Computed values

| compound | symmetry | case | method | remark | result |
|---|---|---|---|---|---|
| copper germanium selenide | Cc, monoclinic | hole carriers | r2SCAN+SOC | The undoped crystal's own electrons and holes change the coefficient by 10 μV/K or more up to 10¹⁹ per cm³ at 300 K, up to 10²⁰ at 600 K and up to 10²⁰ at 900 K, and the second set's often at heavier doping and lower temperature too. Those values, of which some even have their sign reversed, hang on the gap, and on giving electrons and holes the same relaxation time. r2SCAN usually makes a gap too narrow. HSE06 gives these bands a gap of 0.42 eV | peak τ-scaled power factor σS²/τ at 300 K under the constraint abs(S) ≥ 100 μV K⁻¹ 11 ×10¹⁰ W/(m K² s) |
| InTiF5 | Immm | electrons | HSE06+SOC | - | maximum PF/τ at 300 K 15 ×10¹⁰ W/(m K² s); maximum PF/τ at 600 K 25 ×10¹⁰ W/(m K² s); maximum PF/τ at 900 K 32 ×10¹⁰ W/(m K² s) |
| LiPtF₆ | R3̄, rhombohedral | - | r²SCAN | - | calculated SOC-corrected band gap 0.06 eV |
| Li₆FeCl₈ | I4/mmm, tetragonal | - | r2SCAN+U | - | calculated band gap 3.27 eV |
| Sc₄V₂O₉ | P3̄c1, trigonal | - | r2SCAN+U | - | frequency of the highest phonon mode 705 cm⁻¹; DOS-weighted average phonon frequency ωav 361 cm⁻¹; TD derived from the average phonon frequency 693 K; largest phonon band gap 0 cm⁻¹; zero-point vibrational energy (ZPVE) 67.1 meV/atom; specific isochoric heat capacity cv at T = 298 K 0.676 J/(g K) |
| strontium aluminate | P2₁, monoclinic | - | r²SCAN | - | dimensionless Fröhlich hole–LO-phonon coupling strength 9.3; Frohlich parameter (electron) 2.9 |
| AgHfSi₂O₇ | C2, monoclinic | T/K = 300 | r²SCAN | - | lattice thermal conductivity κL of an individual 100 nm crystallite along the a axis 1.9 W/mK; b-axis lattice thermal conductivity of a single 100 nm grain 1.7 W/mK; intragranular κ_lat along the c axis (grain size 100 nm) 2.1 W/mK |
| RbBrO4 | Pnma | - | r²SCAN | - | rubidium phonon band centre 72 cm⁻¹; bromine phonon band centre 326 cm⁻¹; oxygen phonon band centre 406 cm⁻¹ |
| Sr₅Ge₃ | I4/mcm, tetragonal | - | r²SCAN | - | relative change in cell parameter a (%) for a relative volume change of 1% 0.30; percent c-axis strain at 1% volumetric strain 0.39 |
| HoAgTe₂ | P4̄2₁m, tetragonal | - | r²SCAN | - | powder SHG coefficient 2.63 pm/V; d_max for E(2ω) ∥ E(ω) 3.60 pm/V; Miller's delta 0.004 pm/V |
| Ba₂ScAlS₅ | Cmc2₁, orthorhombic | - | r2SCAN+rVV10 | - | vibrational free energy at 50 K 38 meV/atom; vibrational free energy at 100 K 34 meV/atom; vibrational free energy at 200 K 18 meV/atom; vibrational free energy at 298 K -9 meV/atom; vibrational free energy at 600 K -133 meV/atom; vibrational free energy at 1000 K -356 meV/atom |
| BaTiF₅ | C2/c, monoclinic | - | r2SCAN+U and HSE06 | - | frequency of the most intense IR-active phonon 541 cm⁻¹; IR intensity of the most intense mode 865 km/mol; summed IR intensity ΣI_IR 2395 km/mol; highest infrared-active longitudinal optical mode frequency 680 cm⁻¹ |